crystal & system & method & remark & average bond length for the stretching mode [Å] \\
\hline
OH-terminated α-cristobalite SiO$_2$(101) with 4.9 single Si-OH groups per nm² & band of the Si-O stretch of OH bonded to Si (2 modes per cell) at the reacting site before the step Mg-O-H* + Hf(NMe2)4 → Mg-O-Hf(NMe2)3* + HNMe2 (earlier: MgCp2 binds at O-H and loses Cp as CpH, then H2O replaces the grafted group's Cp with OH, releasing CpH), 1.6 nm² cell & rev-vdW-DF2 & other bonds also changed, which the equation doesn't show & 1.653 \\